First-principles data

Calculations on Sc4HfAg in P4/mmm with PBEsol yield a bulk resistivity × MFP, basal plane of 10.89 10⁻¹⁶ Ω m², a ρ0λ along c of 18.10 10⁻¹⁶ Ω m², a Hill-averaged Poisson ratio of 0.294, a polycrystalline longitudinal elastic wave velocity vl of 4.391 km/s, a polycrystalline shear wave velocity of 2.372 km/s and an elastic Debye temperature θD of 282.1 K.

With PBEsol, we obtain for Al4BN5 in R3m (remark: without LO-TO splitting) a highest Γ-point phonon frequency of 1103 cm^-1.